First-principles data

Task: estimate the r2SCAN+U result for Ba3YU2O9 in Cm.
Answer: distance to the next valence band of its spin 0.29 eV

Task: estimate the r²SCAN result for LaGdHf2O7 in Imma.
Answer: distance to the next valence band of its spin 0.00 eV

Q: What does r2SCAN+U+rVV10 give for Li2Mn3I8 in R-3m?
A: The distance to the next valence band of its spin is 0.00 eV.

Task: estimate the r²SCAN result for LaAg2O4 in C2/c.
Answer: distance to the next valence band of its spin 0.98 eV

Task: estimate the r2SCAN+U result for CaV2O4 in P21/c.
Answer: distance to the next valence band of its spin 0.00 eV

Q: What does r2SCAN+U give for CeAc2CoO6 in P21/c?
A: The distance to the next valence band of its spin is 0.11 eV.

Q: What does r²SCAN give for Bi3O2(PO4)2 in P-1?
A: The distance to the next valence band of its spin is 0.00 eV.

Task: estimate the r2SCAN+rVV10 result for KGdCl4 in P-1.
Answer: distance to the next valence band of its spin 0.00 eV

Q: What does r2SCAN+rVV10 give for RbGdZnSe3 in Cmcm?
A: The distance to the next valence band of its spin is 0.00 eV.

Task: estimate the r2SCAN+U+rVV10 result for TlFeBr5 in P-1.
Answer: distance to the next valence band of its spin 0.00 eV

Task: estimate the r2SCAN+U result for Li5MoBr8 in Cmmm.
Answer: distance to the next valence band of its spin 0.03 eV

Q: What does r2SCAN+U give for CrSn(BO3)2 in P-1?
A: The distance to the next valence band of its spin is 1.01 eV.

Q: What does r2SCAN+U give for MgMnF4 in Cmmm?
A: The distance to the next valence band of its spin is 0.06 eV and the distance to the valence top of the other spin is 2.95 eV.

Task: estimate the r2SCAN+U result for CdMnO2Cl in P21/m.
Answer: distance to the next valence band of its spin 0.14 eV

Q: What does r2SCAN+rVV10 give for C16H32CoN2O16P4 in P-1?
A: The distance to the next valence band of its spin is 0.06 eV and the distance to the valence top of the other spin is 1.04 eV.

Q: What does r2SCAN+rVV10 give for CaAgPuCl6 in P-31c?
A: The distance to the next valence band of its spin is 0.00 eV and the distance to the valence top of the other spin is 1.29 eV.

Q: What does r2SCAN+U give for MnSc2VO6 in P1?
A: The distance to the next valence band of its spin is 0.28 eV.

Task: estimate the r2SCAN+rVV10 result for Rb2Sc2NpTe6 in C2/m.
Answer: distance to the next valence band of its spin 0.00 eV

Task: estimate the r2SCAN+U+rVV10 result for TlBaFe2Br8 in P1.
Answer: distance to the next valence band of its spin 0.41 eV

Task: estimate the r²SCAN result for Ag2NiTi2S6 in P-31m.
Answer: distance to the next valence band of its spin 0.00 eV

Task: estimate the r2SCAN+U result for MnSb3(PO4)6 in P1.
Answer: distance to the next valence band of its spin 1.20 eV and distance to the valence top of the other spin 1.21 eV

Q: What does r2SCAN+U give for Sr2MnMoO6 in P21/c?
A: The distance to the next valence band of its spin is 0.00 eV.

Task: estimate the r²SCAN result for CsMn4As3 in P4/mmm.
Answer: distance to the next valence band of its spin 0.00 eV

Q: What does r2SCAN+U give for dicalcium manganate in I4/mmm?
A: The distance to the next valence band of its spin is 0.09 eV.